Calculations on Zn-site-doped InGaZnO4 (R3m, Nb/(Nb + Zn) = 6.25 at.%, N_Nb = 7.7×10²⁰ cm⁻³) (non-SOC calculation, crystal with distinct Ga and Zn layers, ordered array of charge-neutral dopants, undoped lattice constants from r2SCAN) with r2SCAN (remark: not checked against measurements; dopant states pin the Fermi level, so the carrier count is an estimate) yield a Nb-projected weight of the conduction-band edge of 0.3 % and an Ec(minority spin) − Ec(majority spin) of 0.013 eV.
Calculations on tetragonal SnO2 (P42/mnm) with 4.17% of the Sn atoms replaced by Nb (1.1×10²¹ cm⁻³) (neutral dopants in a periodic supercell, undoped r2SCAN lattice parameters, without SOC) with TASK on r2SCAN geometries (remark: not checked against measurements; dopant states pin the Fermi level, so the carrier count is an estimate) yield a Nb-projected weight of the conduction-band edge of 2.4 % and an Ec(minority spin) − Ec(majority spin) of 0.030 eV.
Calculations on ZnO (P63mc) at a doping level of 1.2×10²¹ cm⁻³ (2.78% substitution of Zn by Nb) (periodic array of neutral dopants, at the undoped r2SCAN lattice, site symmetry m, no spin-orbit coupling) with r2SCAN (remark: not checked against measurements; another form is close in energy, and other methods may prefer it; dopant states pin the Fermi level, so the carrier count is an estimate) yield a Nb-projected weight of the conduction-band edge of 1.1 % and an Ec(minority spin) − Ec(majority spin) of 0.028 eV.
Calculations on InGaZnO4 in the R3m structure with 11.1% Nb occupancy of the In positions (dopant density 1.4×10²¹ cm⁻³) (non-SOC calculation, crystal with distinct Ga and Zn layers, ordered array of charge-neutral dopants, local symmetry Cs, undoped lattice constants from r2SCAN) with TASK on r2SCAN geometries (remark: not checked against measurements; another form is close in energy, and other methods may prefer it; dopant states pin the Fermi level, so the carrier count is an estimate) yield a Nb-projected weight of the conduction-band edge of 12 % and an Ec(minority spin) − Ec(majority spin) of 0.109 eV.